Computed values

Formula & Case & Method & Remark & Interlayer shear frequency ω$_{S}$ in the rigid-layer model [cm-1] & Layer-breathing mode (LBM) frequency for rigid layers [cm-1] \\
\hline
an antiparallel bilayer of GaSe-type GaTe in AbbA BaaB stacking & sites lettered from the bottom, anions in capitals & rev-vdW-DF2 & not checked against measurements & 11.7 & 21.7 \\